First-principles data

- amorphous InGaZnO4, H atom (no metal; nearest O at 1.99 and 2.55 Å; H at 0.774 Å) at an O vacancy holding two H (charge +1; as H2; the missing O was bonded to 2 In and 1 Ga; nearest metals In at 2.1 Å, Ga at 2.3 Å, In at 3.0 Å, Ga at 3.7 Å and Ga at 3.8 Å): LAK on r2SCAN geometries (remark: a learned potential made the glass; it may ionize in a larger cell; this form is never the stable one in HSE06) s-channel spin population in the atom's projector augmented-wave sphere 0.027 electrons